compound; case; functional; remark; result
non-crystalline GeSe2; one H2O molecule, at one cell's bottleneck, in a ring of 10 Ge and 10 Se atoms, centred 2.46 Å from the nearest atom of the undisturbed glass, closest contact H to Se 2.33 Å; rev-vdW-DF2 on r2SCAN+rVV10 geometries; "not checked against measurements; a learned potential made the glass; one of the path's saddles is unconfirmed, so the barrier may be too low"; "activation energy for permeation, from the gas phase to the top of the easiest path through the glass -0.10 eV; bottleneck energy of the easiest diffusion path through the glass, relative to the most stable site 0.46 eV"
non-crystalline TiSi2O6; one Cl2 molecule, at one cell's bottleneck, in a ring of 2 Ti, 4 Si and 6 O atoms, centred 2.27 Å from the nearest atom of the undisturbed glass, closest contact Cl to O 2.69 Å; r2SCAN on r2SCAN+rVV10 geometries; "not checked against measurements; a learned potential made the glass; bonds of the glass change; for the intact gas, which may also react with the glass"; "activation energy for permeation, from the gas phase to the top of the easiest path through the glass 1.91 eV; bottleneck energy of the easiest diffusion path through the glass, relative to the most stable site 2.11 eV"
amorphous Na2Si2O5; one H2 molecule, at one cell's bottleneck, in a ring of 2 Na, 4 Si and 6 O atoms, centred 2.25 Å from the nearest atom of the undisturbed glass, closest contact H to O 2.10 Å; rev-vdW-DF2 on r2SCAN+rVV10 geometries; "not checked against measurements; a learned potential made the glass; one of the path's saddles is unconfirmed, so the barrier may be too low"; "activation energy for permeation, from the gas phase to the top of the easiest path through the glass 0.53 eV; bottleneck energy of the easiest diffusion path through the glass, relative to the most stable site 0.68 eV"
non-crystalline Y2O3; one triplet O2 molecule; r2SCAN+rVV10; "not checked against measurements; a learned potential made the glass; the search can miss sites where the gas takes an electron or reacts; for the intact gas, which may also react with the glass; may be too low, as a cell with no path isn't counted; in some cells the gas reacts beyond the saddle, or the gas is partly an ion, which semilocal DFT favours, or some of the gas's spin passes to the glass, or a lower path may be missing, or the top is approximate, as no saddle converged, or counted from a lower form of the glass, or one of the path's saddles is unconfirmed, so the barrier may be too low, or the barrier is only a lower bound for its path"; "median Ea for permeation (highest transition state on the easiest route through the glass vs. the free gas, n = 3 cells) 2.50 eV; gas permeation activation barrier with zero-point vibrational energy (free gas to the highest point on the easiest path through the amorphous matrix, median for 3 cells) 2.56 eV"
non-crystalline CaMgSi2O6; one N2 molecule, at one cell's bottleneck, in a ring of 2 Ca, 1 Mg, 3 Si and 6 O atoms, centred 1.46 Å from the nearest atom of the undisturbed glass, closest contact N to O 2.38 Å; r2SCAN+rVV10; "not checked against measurements; a learned potential made the glass; bonds of the glass change; a lower path may be missing"; "activation energy for permeation, from the gas phase to the top of the easiest path through the glass 2.91 eV; bottleneck energy of the easiest diffusion path through the glass, relative to the most stable site 2.30 eV; zero-point energy correction to the permeation barrier 0.06 eV"
amorphous HfAl2O5; one Ar atom, at one cell's bottleneck, in a ring of 4 Al, 1 Hf and 5 O atoms, centred 1.84 Å from the nearest atom of the undisturbed glass, closest contact Ar to O 2.38 Å; PBE0-D3(BJ) on r2SCAN+rVV10 geometries; "not checked against measurements; a learned potential made the glass"; activation energy for permeation, from the gas phase to the top of the easiest path through the glass 4.63 eV
SiO2 glass of ordinary density modelled by the bond-switching method; one HCl molecule, at one cell's bottleneck, in a ring of 9 Si and 9 O atoms, centred 1.92 Å from the nearest atom of the undisturbed glass, closest contact H to O 2.20 Å; r2SCAN+rVV10; "not checked against measurements; the glass is a bond-switching model"; "activation energy for permeation, from the gas phase to the top of the easiest path through the glass 1.32 eV; bottleneck energy of the easiest diffusion path through the glass, relative to the most stable site 1.77 eV; zero-point energy correction to the permeation barrier 0.07 eV"
non-crystalline As2Se3; one NO molecule; r2SCAN+rVV10; "not checked against measurements; a learned potential made the glass; the search can miss sites where the gas takes an electron or reacts; in some cells a lower path may be missing, or what the saddle joins is unconfirmed, or the gas is partly an ion, which semilocal DFT favours, or the gas only turns or shifts at the saddle, or the barrier is only a lower bound for its path"; "median Ea for permeation (highest transition state on the easiest route through the glass vs. the free gas, n = 5 cells) 0.44 eV; gas permeation activation barrier with zero-point vibrational energy (free gas to the highest point on the easiest path through the amorphous matrix, median for 5 cells) 0.47 eV; median percolation barrier for diffusion through 5 glass cells, each measured from its deepest site 0.80 eV; activation energy for diffusion with ZPE correction (peak of the most favourable route through the glass, measured from the lowest-energy site, median across 5 cells) 0.80 eV"
amorphous Y2Si2O7; one N2 molecule, at one cell's bottleneck, in a ring of 3 Y, 2 Si and 5 O atoms, centred 1.74 Å from the nearest atom of the undisturbed glass, closest contact N to O 2.27 Å; rev-vdW-DF2 on r2SCAN+rVV10 geometries; "not checked against measurements; a learned potential made the glass; bonds of the glass change; a lower path may be missing"; "activation energy for permeation, from the gas phase to the top of the easiest path through the glass 2.74 eV; bottleneck energy of the easiest diffusion path through the glass, relative to the most stable site 2.36 eV"
non-crystalline ZnSnO3; one H2O molecule, at one cell's bottleneck, in a ring of 3 Sn, 2 Zn and 5 O atoms, centred 1.67 Å from the nearest atom of the undisturbed glass, closest contact H to O 1.27 Å; PBE0-D3(BJ) on r2SCAN+rVV10 geometries; "not checked against measurements; a learned potential made the glass; bonds of the glass change; for the intact gas, which may also react with the glass"; activation energy for permeation, from the gas phase to the top of the easiest path through the glass 2.61 eV
non-crystalline MgAl2O4; one H2 molecule, at one cell's bottleneck, in a ring of 2 Al, 2 Mg and 4 O atoms, centred 1.86 Å from the nearest atom of the undisturbed glass, closest contact H to O 1.84 Å; r2SCAN on r2SCAN+rVV10 geometries; "not checked against measurements; a learned potential made the glass"; "activation energy for permeation, from the gas phase to the top of the easiest path through the glass 1.62 eV; bottleneck energy of the easiest diffusion path through the glass, relative to the most stable site 1.59 eV"
non-crystalline SnO2; one He atom, at one cell's bottleneck, in a ring of 4 Sn and 4 O atoms, centred 1.56 Å from the nearest atom of the undisturbed glass, closest contacts He to O 1.96 Å and He to O 2.04 Å; r2SCAN+rVV10; "not checked against measurements; a learned potential made the glass"; "activation energy for permeation, from the gas phase to the top of the easiest path through the glass 1.78 eV; bottleneck energy of the easiest diffusion path through the glass, relative to the most stable site 1.51 eV; zero-point energy correction to the permeation barrier 0.08 eV"
non-crystalline Hf2Si2O5N2; one He atom, at one cell's bottleneck, in a ring of 1 Hf, 5 Si, 4 N and 2 O atoms, centred 1.98 Å from the nearest atom of the undisturbed glass, closest contact He to O 2.17 Å; r2SCAN+rVV10; "not checked against measurements; a learned potential made the glass"; "activation energy for permeation, from the gas phase to the top of the easiest path through the glass 0.56 eV; bottleneck energy of the easiest diffusion path through the glass, relative to the most stable site 0.55 eV; zero-point energy correction to the permeation barrier 0.06 eV"
a-C:H with a hydrogen content of 36 at.% (simulation cell C96H54); one CO2 molecule, at one cell's bottleneck, in a ring of 23 C atoms, centred 1.52 Å from the nearest atom of the undisturbed glass, closest contact O to H 1.83 Å; r2SCAN+rVV10; "not checked against measurements; the glass is a bond-switching model; for the intact gas, which may also react with the glass"; "activation energy for permeation, from the gas phase to the top of the easiest path through the glass 1.97 eV; bottleneck energy of the easiest diffusion path through the glass, relative to the most stable site 1.90 eV; zero-point energy correction to the permeation barrier 0.04 eV"
amorphous GeSe; one H2O molecule, at one cell's bottleneck, centred 2.07 Å from the nearest atom of the undisturbed glass, closest contact H to Se 2.00 Å; r2SCAN on r2SCAN+rVV10 geometries; "not checked against measurements; a learned potential made the glass; bonds of the glass change; what the saddle joins is unconfirmed; the barrier is only a lower bound for its path; a lower path may be missing"; "activation energy for permeation, from the gas phase to the top of the easiest path through the glass 1.15 eV; bottleneck energy of the easiest diffusion path through the glass, relative to the most stable site 1.43 eV"
non-crystalline La2Si2O7; one Ne atom, at the migration bottleneck of one glass model, centred 1.87 Å from the nearest atom before gas insertion, tightest contact 2.37 Å from guest Ne to host O; PBE0-D3(BJ) on r2SCAN+rVV10 geometries; "not checked against measurements; a learned potential made the glass; bonds of the glass change; the gas only turns or shifts at the saddle; the top is approximate, as no saddle converged"; activation energy for permeation, from the gas phase to the top of the easiest path through the glass 1.65 eV
non-crystalline Sc2O3; one N2 molecule, at one cell's bottleneck, in a ring of 4 Sc and 4 O atoms, centred 1.6 Å from the nearest atom of the undisturbed glass, closest contact N to O 2.10 Å; rev-vdW-DF2 on r2SCAN+rVV10 geometries; "not checked against measurements; a learned potential made the glass; bonds of the glass change; for the intact gas, which may also react with the glass; a lower path may be missing"; "activation energy for permeation, from the gas phase to the top of the easiest path through the glass 5.39 eV; bottleneck energy of the easiest diffusion path through the glass, relative to the most stable site 3.22 eV"
amorphous GeS2; one HF molecule, at one cell's bottleneck, centred 2.37 Å from the nearest atom of the undisturbed glass, closest contact H to S 2.02 Å; rev-vdW-DF2 on r2SCAN+rVV10 geometries; "not checked against measurements; a learned potential made the glass"; "activation energy for permeation, from the gas phase to the top of the easiest path through the glass -0.02 eV; bottleneck energy of the easiest diffusion path through the glass, relative to the most stable site 0.41 eV"
amorphous GeO2; one Ar atom, at one cell's bottleneck, in a ring of 8 Ge and 8 O atoms, centred 2.09 Å from the nearest atom of the undisturbed glass, closest contact Ar to O 2.60 Å; rev-vdW-DF2 on r2SCAN+rVV10 geometries; "not checked against measurements; a learned potential made the glass"; "activation energy for permeation, from the gas phase to the top of the easiest path through the glass 1.06 eV; bottleneck energy of the easiest diffusion path through the glass, relative to the most stable site 1.28 eV"
non-crystalline InGaZnO4; one N2 molecule; r2SCAN on r2SCAN+rVV10 geometries; "not checked against measurements; a learned potential made the glass; in some cells the gas reacts beyond the saddle, or the gas is partly an ion, which semilocal DFT favours, or a lower path may be missing, or what the saddle joins is unconfirmed, or the barrier is only a lower bound for its path, or one of the path's saddles is unconfirmed, so the barrier may be too low"; "median Ea for permeation (highest transition state on the easiest route through the glass vs. the free gas, n = 5 cells) 4.15 eV; median percolation barrier for diffusion through 5 glass cells, each measured from its deepest site 2.76 eV"
Si44O66 model of amorphous SiOₓ with x = 1.5; one He atom; r2SCAN on r2SCAN+rVV10 geometries; "not checked against measurements; the glass is a bond-switching model"; "median Ea for permeation (highest transition state on the easiest route through the glass vs. the free gas, n = 5 cells) 0.22 eV; median percolation barrier for diffusion through 5 glass cells, each measured from its deepest site 0.22 eV"
non-crystalline In2O3; one He atom, at one cell's bottleneck, in a ring of 3 In and 3 O atoms, centred 1.82 Å from the nearest atom of the undisturbed glass, closest contact He to O 2.03 Å; rev-vdW-DF2 on r2SCAN+rVV10 geometries; "not checked against measurements; a learned potential made the glass"; "activation energy for permeation, from the gas phase to the top of the easiest path through the glass 1.91 eV; bottleneck energy of the easiest diffusion path through the glass, relative to the most stable site 1.80 eV"
non-crystalline Ga2O3; one Kr atom, at one cell's bottleneck, in a ring of 6 Ga and 6 O atoms, centred 1.96 Å from the nearest atom of the undisturbed glass, closest contact Kr to O 2.52 Å; rev-vdW-DF2 on r2SCAN+rVV10 geometries; "not checked against measurements; a learned potential made the glass; bonds of the glass change; the barrier is only a lower bound for its path; a lower path may be missing"; "activation energy for permeation, from the gas phase to the top of the easiest path through the glass 4.79 eV; bottleneck energy of the easiest diffusion path through the glass, relative to the most stable site 3.38 eV"